At the rev-vdW-DF2//r2SCAN+rVV10 level, the reaction [C2H3O2]* + HfCpCl3 → Cl* + [C2H3O2]Hf(C5H5)Cl2 (HfCpCl3 = trichloro(cyclopentadienyl)hafnium) at a full inhibitor layer of acetic acid (bound by AcOH + NH2* → C2H3O2* + NH3; 4.3 per nm²) on amorphous Si3N4 with 4.3 NH2 and 4.3 NH per nm² (1.16 nm² cell) (remark: not checked against measurements; from a constrained structure, not a true saddle; its edge-sharing tetrahedra may be unusually reactive; one patch of a glass that a learned potential made; the slab has a lower form; the true top may be higher) shows a TS energy relative to separated reactants of 0.47 eV and an activation barrier relative to the adsorbed state of 1.19 eV. According to optB86b-vdW, a three-layer MoS2/WS2/MoS2 van der Waals heterostructure in the AbA CaC AcA configuration (listed from the bottom up) (sites lettered from the bottom, anions in capitals, strained to a common lattice) (remark: not checked against measurements) has an interlayer spacing between layers 1 and 2 from the bottom (nearest atomic planes) of 3.053 Å and an interlayer spacing between layers 2 and 3 from the bottom (nearest atomic planes) of 3.066 Å. At the rev-vdW-DF2 level, an ordered monolayer of the sulfonic acid C18H38O3S (R-SO3H → RSO3* + ½ H2, R = octadecyl) on bare Mo(110) (4.77 molecules per nm², 1 per cell) (remark: not checked against measurements) shows a grafting energy per molecule from the vapour onto the ungrafted surface (favourable when negative) of -3.97 eV, a SAM formation energy per area vs the unfunctionalized surface and gas-phase precursor (favorable when negative) of -18.9 eV/nm² and a substrate work function before coating of 4.82 eV. According to rev-vdW-DF2, zinc-blende BP has a nearest-neighbour B-B distance of 3.211 Å, a shortest B-P interatomic distance of 1.967 Å and a nearest-neighbour P-P distance of 3.211 Å. At the HSE06+D3(BJ)//r2SCAN+rVV10 level, a 4-atom copper cluster adsorbed on the (2×1)-reconstructed Si(100) surface passivated by one NH2 and one H per dimer, with all NH2 aligned on one side of the row (lowest form found, unreacted with the surface) (remark: the same calculation in r2SCAN+rVV10 missed its lab check; an atom lies within the surface; includes the cost of raising sunken adatoms to the surface; rests on an intact structure that is metastable against reacting with the surface) shows an energy gain per atom on clustering of isolated adatoms (positive if clustering is favourable) of 0.66 eV. According to transition-state theory on HSE06-D3(BJ)//r2SCAN+rVV10, the reaction O-H* + Ti(NMe2)4 → O-Ti(NMe2)3* + HNMe2 (Ti(NMe2)4 = tetrakis(dimethylamido)titanium) at a full inhibitor layer of butanethiol (bound by BuSH + OH* → C4H9S* + H2O; 2.7 per nm²), less one molecule per cell, on amorphous TiO2 with 4.1×10¹⁴ OH/cm² (1.46 nm² cell, gas at 10 Pa) (remark: not checked against measurements; one patch of a glass that a learned potential made; with estimated vibrations) has an Arrhenius E_a of the reaction from the adsorbed state at 250 °C of 0.54 eV, a log10 of the rate constant from the adsorbed state in s⁻¹ at 250 °C of 7.8, a base-10 logarithm of the reverse rate coefficient in s⁻¹ at 250 °C of 7.3 and a log10 of the reaction probability at 250 °C of 0.0. At the r²SCAN level, La on Al's site next to a vacancy of O in α-Al2O3 (space group R-3c) (charge 0) (remark: such values missed their lab check, which had only other elements) shows an initial-state Al 2p core-level binding energy shift relative to the pristine crystal for an atom 2.3 Å from the defect center of -0.29 eV, an initial-state Al 2p core-level binding energy shift relative to the pristine crystal for an atom 2.4 Å from the defect center of -0.04 eV and an initial-state Al 2p core-level binding energy shift relative to the pristine crystal for an atom 2.5 Å from the defect center of -0.23 eV. At the PBEsol ΔSCF on r2SCAN+rVV10 geometries level, a surface Ti atom (bonded to 7 Si, and to C of the adsorbate; level with the adsorbate-free surface's top heavy atom) beside intact adsorbed SiMe3(NHSiMe3) on bare C54-phase TiSi2(001) (coverage 0.64 per nm²) (remark: its lab check passed, but had no case like this; the thin slab distorts; the surface is metastable, as it has a lower form; its calibration, in a metal, may not carry over; a bond of the surface opens) shows a Ti 2p3/2 core-level binding energy relative to E_F (calibrated against one experimental peak) of 453.89 eV.